Q: What does HSE06-D3//r2SCAN+rVV10 give for atomic H adsorbed on bare Si(111), with adatoms and rest atoms (2×2) (adsorbate density 0.65 nm^-2) (remark: the same calculation in r2SCAN+rVV10 missed its lab check; the gap nearly closes, so it's sensitive to the cell and method)?
A: The adsorption energy (negative if bound) is -3.19 eV and the adsorption energy E_ads, with ½ E(H2) as the adsorbate reference is -0.93 eV.

Q: What does rev-vdW-DF2 give for MoO2_ads on molybdenum (110) (remark: this method missed its lab check; some starts fell apart, so it may be short-lived)?
A: The adsorption energy E_ads (negative = bound) is -6.36 eV and the ΔE_f (vs. Mo(s), H2O(g), H2(g)) is -2.09 eV.

Q: What does optB88-vdW//rev-vdW-DF2 give for cyclo[CH(SiI3)CHCHCHCH] adsorbed on Si-terminated C49-TiSi2(021) (axes a < c < b) (remark: the same calculation in rev-vdW-DF2 missed its lab check)?
A: The adsorption energy E_ads (negative = bound) is -1.42 eV and the E_f (vs. HI(g), SiH4(g), CH4(g), H2(g)) is 2.29 eV.

Q: What does rev-vdW-DF2//r2SCAN+rVV10 give for GaEt3 adsorbed on bare anatase TiO2(101) (molecular adsorbate, areal density 0.86 nm⁻²) (remark: not checked against measurements)?
A: The adsorption energy (negative if bound) is -1.12 eV.

Q: What does ωB97M-V//r2SCAN+rVV10 give for clean monoclinic ZrO2(001) substrate after NH3 adsorption (molecular adsorbate, areal density 0.93 nm⁻²) (remark: the surface is metastable, as it has a lower form)?
A: The adsorption energy (negative if bound) is -1.53 eV.

Q: What does RPBE//rev-vdW-DF2 give for CpH adsorbed on Si-terminated IrSi(011) (axes b < a < c) (remark: the same calculation in rev-vdW-DF2 missed its lab check)?
A: The adsorption energy E_ads (negative = bound) is -0.68 eV and the ΔE_f [CH4(g)/H2(g) reference] is 5.82 eV.

Q: What does rev-vdW-DF2//r2SCAN+rVV10 give for hydrogen adatom on bare amorphous HfO2 (adsorbate density 0.84 nm^-2) (remark: not checked against measurements; one small patch, and a learned potential made the glass)?
A: The adsorption energy (negative if bound) is -1.82 eV and the adsorption energy E_ads, with ½ E(H2) as the adsorbate reference is 0.61 eV.

Q: What does r2SCAN+rVV10 give for MeOH adsorbed on Ge(100)-(2×1), with one Cl on each dimer atom (molecular adsorbate, areal density 0.78 nm⁻²) (remark: not checked against measurements)?
A: The adsorption energy (negative if bound) is -0.39 eV.

Q: What does rev-vdW-DF2 give for SiI2 on MnP-type RhSi(011), Si-terminated, in the b < a < c axis setting (remark: this method missed its lab check; some starts fell apart, so it may be short-lived)?
A: The adsorption energy E_ads (negative = bound) is -3.05 eV and the formation energy (gas-phase references: HI, SiH4, H2) is -3.14 eV.

Task: estimate the RPBE result for PH3 on clean NiAl(110) (molecular adsorbate, areal density 1.08 nm⁻²) (remark: the same calculation in r2SCAN+rVV10 missed its lab check).
Answer: adsorption energy (negative if bound) -0.50 eV

Q: What does vdW-DF2 give for BF3 adsorbed on bare CoSi2(111), ending in a Si-Co-Si trilayer (coverage 0.91 per nm², intact) (remark: not checked against measurements; at best metastable, as a reacted form is lower in r2SCAN+rVV10)?
A: The adsorption energy (negative if bound) is -0.21 eV.

Task: estimate the RPBE-D3//r2SCAN+rVV10 result for HCHO adsorbed on bare α-Al2O3(0001) (coverage 0.73 per nm², intact).
Answer: adsorption energy (negative if bound) -1.39 eV